Calculated properties

Task: estimate the SCAN+rVV10 result for an antimony atom occupying a phosphorus lattice site (4-fold site) in GaPt7Ca2P3 (space group F222) (1 in 12).
Answer: electronic DOS in a window of about ±0.4 eV centered on the Fermi energy 0.333 states/eV per atom